| Compound | Symmetry | Case | Theory | Computed bandgap energy [eV] |
|---|---|---|---|---|
| Sn3P4 | P-43m, cubic | under biaxial strain of -0.8% in the (111) plane | DD-RSH-CAM | 1.32 |